We ran HISS on the vacancy–hydrogen complex (V(Zn)–H(i)) in wurtzite ZnO in P63mc (spin-polarized, total moment 1 μB at charge state 0 and 0 μB at charge state -1) (remark: from an extrapolated curve; such barriers missed their lab check, and real ones can be far lower) and found that its classical hole trapping barrier from configuration-coordinate potential energy curves, defect charge -1 before capture is 0.02 eV.
When a substitutional strontium impurity at the zirconium site (SrZr) in monoclinic ZrO2 in P21/c (N↑ − N↓ equivalent to 0 μB at q = 0 and 1 μB at q = -1, higher-lying local minimum at q = -1) is calculated with DFT-HSE06 (remark: one charge is never the lowest (negative U); the carrier changes its orbital on the way; one vibration describes it poorly; from an extrapolated curve; such barriers missed their lab check, and real ones can be far lower), the classical electron capture barrier at charge 0 from the configuration coordinate diagram is 0.06 eV and the ΔEb for e⁻ capture (Marcus), initial charge state 0 is 0.00 eV.
When Si on Hf's site next to a vacancy of O in HfZrO4 in Pc (on the O site with 2 Hf + 2 Zr neighbours at a mean 2.19 Å, net spin 1 μB at charge +1 and 0 μB at charge 0, in a metastable form at charge 0) is calculated with DFT-HSE06 (remark: one charge is never the lowest (negative U); such barriers missed their lab check, and real ones can be far lower), the classical electron capture barrier at charge +1 from the configuration coordinate diagram is 0.11 eV and the ΔEb for e⁻ capture (Marcus), initial charge state +1 is 0.08 eV.
We ran DD-r2SCAN on a substitutional mercury impurity at the aluminum site (HgAl) in α-Al2O3 in R-3c (spin-polarized, total moment 0 μB at charge state -1 and 1 μB at charge state -2) (remark: from an extrapolated curve; such barriers missed their lab check, and real ones can be far lower) and found that its classical electron capture barrier at charge -1 from the configuration coordinate diagram is 0.01 eV.
We ran DD-r2SCAN on a substitutional phosphorus impurity at the oxygen site (PO) in beta-Ga2O3 (O site type: 4 × Ga at mean 2.01 Å, spin polarization 1 μB at q = +4 and 0 μB at q = +3) (remark: it has rearranged away from the named sites; one charge is never the lowest (negative U); the same atoms are lower as another defect; an unsure charge correction; one vibration describes it poorly; the host also self-traps holes; such barriers missed their lab check, and real ones can be far lower) and found that its classical hole trapping barrier from configuration-coordinate potential energy curves, defect charge +3 before capture is 0.33 eV and its activation barrier for capture of a hole at charge +3, Marcus model is 0.06 eV.
When a substitutional mercury impurity at the indium site (HgIn) in bixbyite In2O3 in Ia-3 (In site type: 6 × O at mean 2.19 Å, spin polarization 0 μB at q = +1 and 1 μB at q = 0) is calculated with DFT-r2SCAN (remark: the host also self-traps holes; such barriers missed their lab check, and real ones can be far lower), the classical hole trapping barrier from configuration-coordinate potential energy curves, defect charge 0 before capture is 0.02 eV and the activation barrier for capture of a hole at charge 0, Marcus model is 0.03 eV.
We ran DD-r2SCAN on a substitutional nickel impurity at the yttrium site (NiY) in cubic Y2O3 (6-fold O-coordinated Y site, mean distance 2.28 Å, total magnetic moment 1 μB for q = -2 and 0 μB for q = -3, metastable configuration for q = -3) (remark: it has rearranged away from the named sites; such barriers missed their lab check, and real ones can be far lower) and found that its classical electron capture barrier at charge -2 from the configuration coordinate diagram is 0.30 eV.
When a substitutional molybdenum impurity at the aluminum site (MoAl) in wurtzite AlN in P63mc (spin-polarized, total moment 1 μB at charge state +2 and 2 μB at charge state +1) is calculated with DD-r2SCAN (remark: from an extrapolated curve; such barriers missed their lab check, and real ones can be far lower), the classical hole trapping barrier from configuration-coordinate potential energy curves, defect charge +1 before capture is 0.42 eV.
We ran DFT-HSE06 on a substitutional carbon impurity at the oxygen site (CO) in A-La2O3 (N↑ − N↓ equivalent to 0 μB at q = +4 and 1 μB at q = +3, higher-lying local minimum at q = +4) (remark: one charge is never the lowest (negative U); from an extrapolated curve; such barriers missed their lab check, and real ones can be far lower) and found that its classical electron capture barrier at charge +4 from the configuration coordinate diagram is 0.41 eV.
When the gold–silicon complex (Au(Si)–Si(i)) in diamond cubic Si (N↑ − N↓ equivalent to 1 μB at q = 0 and 0 μB at q = -1, higher-lying local minimum at q = -1) is calculated with DFT-HSE06 (remark: it has rearranged away from the named sites; one charge is never the lowest (negative U); such barriers missed their lab check, and real ones can be far lower), the classical electron capture barrier at charge 0 from the configuration coordinate diagram is 0.00 eV and the ΔEb for e⁻ capture (Marcus), initial charge state 0 is 0.00 eV.
When the arsenic–phosphorus complex (AsGe–PGe) in diamond-cubic Ge (spin-polarized, total moment 0 μB at charge state +2 and 1 μB at charge state +1) is calculated with DFT-HSE06 (remark: the pair isn't bound at some charges; such barriers missed their lab check, and real ones can be far lower), the classical hole trapping barrier from configuration-coordinate potential energy curves, defect charge +1 before capture is 0.01 eV.
When a substitutional nickel impurity at the titanium site (NiTi) in rutile (TiO2) (spin-polarized, total moment 1 μB at charge state +1 and 0 μB at charge state 0) is calculated with DD-r2SCAN (remark: one charge is never the lowest (negative U); the spin is unsure; the same atoms are lower as another defect; depends on the cell's size; the host also self-traps holes; from an extrapolated curve; such barriers missed their lab check, and real ones can be far lower), the classical hole trapping barrier from configuration-coordinate potential energy curves, defect charge 0 before capture is 0.10 eV and the activation barrier for capture of a hole at charge 0, Marcus model is 0.09 eV.
When the boron–oxygen complex (BSi–ON) in beta-Si3N4 (3-fold Si-coordinated N site, mean distance 1.74 Å, total magnetic moment 1 μB for q = -1 and 0 μB for q = -2, metastable configuration for q = -2) is calculated with DFT-r2SCAN (remark: one charge is never the lowest (negative U); the pair isn't bound at some charges; such barriers missed their lab check, and real ones can be far lower), the classical electron capture barrier at charge -1 from the configuration coordinate diagram is 0.25 eV, the ΔEb for e⁻ capture (Marcus), initial charge state -1 is 0.24 eV and the activation barrier for capture of a hole at charge -2, Marcus model is 1.60 eV.
When N on O's site in cubic Sc2O3 in Ia-3 (net spin 2 μB at charge +3 and 1 μB at charge +2) is calculated with DFT-HSE06 (remark: one charge is never the lowest (negative U); such barriers missed their lab check, and real ones can be far lower), the classical electron capture barrier at charge +3 from the configuration coordinate diagram is 2.25 eV, the ΔEb for e⁻ capture (Marcus), initial charge state +3 is 1.93 eV, the classical hole trapping barrier from configuration-coordinate potential energy curves, defect charge +2 before capture is 0.01 eV and the activation barrier for capture of a hole at charge +2, Marcus model is 0.01 eV.
We ran DFT-HSE06 on Mg on Si's site next to P on C's site in 4H-SiC in P63mc (on the quasi-cubic site of C and the quasi-cubic site of Si, net spin 2 μB at charge +1 and 1 μB at charge 0) (remark: the spin is unsure; from an extrapolated curve; such barriers missed their lab check, and real ones can be far lower) and found that its classical hole trapping barrier from configuration-coordinate potential energy curves, defect charge 0 before capture is 0.01 eV.
When the nitrogen–nitrogen complex (NO–NO) in monoclinic HfO2 (at O sites with 3 Hf neighbors (average 2.08 Å) and 3 Hf neighbors (average 2.08 Å), spin moment 1 μB in the +3 charge state and 2 μB in the +2 charge state, with the +3 charge state in a metastable structure) is calculated with DD-r2SCAN (remark: it has rearranged away from the named sites; the spin is unsure; such barriers missed their lab check, and real ones can be far lower), the classical electron capture barrier at charge +3 from the configuration coordinate diagram is 1.83 eV and the ΔEb for e⁻ capture (Marcus), initial charge state +3 is 1.53 eV.